Computed values

We ran ωB97M-V//ωB97X-D3(BJ) on the gas-phase dissociation InMe(dmp) → In(dmp) + CH3 (dmp: 3-dimethylaminopropyl) (remark: not checked against measurements) and found that its bond dissociation energy at 0 K is 1.30 eV. When the gas-phase dissociation In(OMe)3 → In(OMe)2 + OCH3 is calculated with CCSD(T)//ωB97X-D3(BJ) (remark: not checked against measurements), the bond dissociation energy at 0 K is 2.97 eV. When the gas-phase dissociation HfCl2(NMe2) → HfCl(NMe2) + Cl is calculated with CCSD(T)//ωB97X-D3(BJ) (remark: not checked against measurements; the spin-orbit correction may lower a closed shell slightly too much), the bond dissociation energy at 0 K is 5.08 eV. We ran PBE0-D3(BJ)//ωB97X-D3(BJ) on the reaction ZrF₄(PH₃)(g) → ZrF₄(g) + PH₃(g) (remark: not checked against measurements) and found that its bond dissociation energy at 0 K is 0.38 eV.